DD-r2SCAN run on θ-aluminum oxide, magnesium dopant on an aluminum site, ground-state structure at each charge state q (remark: the supercell may bias an open shell's anisotropy; not checked against measurements) finished: strain derivative of the defect formation energy, dE_f/dε, for biaxial tension in the (001) plane, q = +1, EF at the VBM = -152 meV/%, dE^f/dε under [100] uniaxial tension, charge state +1, EF = EV = -32 meV/%